DFT results

According to HSE06 on r2SCAN geometries, a Zn atom (bonded to 4 O at 1.87 to 2.07 Å) in amorphous Ga-Zn oxide (Ga:Zn = 1:2) (defect-free, quenched sample 7) (remark: such values missed their lab check; a learned potential made the glass; the sign means little, as η is near 1) has a zinc-67 quadrupolar coupling C_Q of 20.9 MHz.
At the r2SCAN level, a Zn atom (bonded to 4 O at 1.93 to 2.03 Å) (the lower in coupling of 2 such) in amorphous Ga-Zn-O with Ga:Zn = 1:5 (pristine, quenched model 3) (remark: such values missed their lab check; a learned potential made the glass) shows a zinc-67 quadrupolar coupling C_Q of -17.5 MHz and a η (EFG) of 0.76.
At the r2SCAN level, a Zn atom (bonded to 4 O; 3.75 Å from the defect) at an O vacancy holding one H (charge -1; as H on metal; the missing O was bonded to 1 Ga and 3 Zn; nearest metals Zn at 1.7 Å, Ga at 1.7 Å, Zn at 1.8 Å, Zn at 2.1 Å and Zn at 3.7 Å) in amorphous Ga-Zn-O with Ga:Zn = 1:1 (remark: such values missed their lab check; a learned potential made the glass; it may ionize in a larger cell; metals trap two of the electrons) shows a zinc-67 quadrupolar coupling C_Q of 32.9 MHz and a η (EFG) of 0.33.
At the HSE06 on r2SCAN geometries level, a Zn atom (neighbours O at 1.94, 1.97 and 2.09 Å; H at 1.66 Å; nearest metal Zn at 2.46 Å; 1.66 Å from the defect) at interstitial H (charge -1; as H on metal; nearest metals Zn at 1.7 Å, Zn at 1.7 Å, Zn at 2.6 Å, In at 2.6 Å and In at 3.3 Å) in amorphous In-Zn oxide (In:Zn = 1:5) (remark: such values missed their lab check; a learned potential made the glass; usually not the lowest form at this charge) shows a zinc-67 quadrupolar coupling C_Q of 22.6 MHz and a η (EFG) of 0.59.